Crystal & System & Functional & Remark & net charge on Hf from ground-state IAO population analysis [e] \\
\hline
Hf0.5Zr0.5O2/SiO2 on Si(001) & Hf atom (bonded to 5 O at 1.89 to 2.17 Å; 2.9 Å from the defect's centre; 2.8 Å into the amorphous Hf0.5Zr0.5O2 from the SiO2/Hf0.5Zr0.5O2 interface nearest the channel's lower face) at interstitial H (charge +1; 4.9 Å into the amorphous Hf0.5Zr0.5O2 from the SiO2/Hf0.5Zr0.5O2 interface nearest the channel's upper face) in a stack & HSE06 & one small model of the interface & 1.58 \\
amorphous HfO2 on an amorphous InGa3Zn2O8 substrate & Hf atom (bonded to 6 O at 2.04 to 2.21 Å; 4.6 Å from the defect's centre; 0.1 Å into the amorphous InGa3Zn2O8 from the interface) at an O vacancy with added N (charge +5; 0.3 Å into the amorphous InGa3Zn2O8 from the interface) in a stack & HSE06 & one small model of the interface; includes a wider rearrangement of the stack; atoms move off their sites & 1.60 \\